Simulation summary

NH₃ on Mo(321) with preadsorbed ethylbenzene (1.2 molecules/nm²), 1.67 nm² cell, PhEt: ethylbenzene | rev-vdW-DF2 | smallest bond length between N of the adsorbate and Mo of the surface: 2.29 Å | longest N–H bond in the adsorbed species: 1.03 Å